First-principles data

Compound & System & Functional & Remark & Spontaneous polarization Ps (half the switched charge along c) [μC cm⁻²] \\
\hline
orthorhombic Pca2₁ ZrO₂ & (101) film, biaxial strain ε = +1%, uniform switching, spacer layer becoming polar and polar layer becoming spacer & PBEsol & not checked against measurements & 51.7 \\
polar orthorhombic (Pca21) HfO2 with Y on 6.25% of the cation sites and compensating vacancies on 1.56% of the O sites, with the dopants filling adjacent cation planes in turn, normal to the polar phase's c axis & stress-free, Hf30Y2O63 cell, uniform polarization reversal through the tetragonal structure & LDA & - & 52.2 \\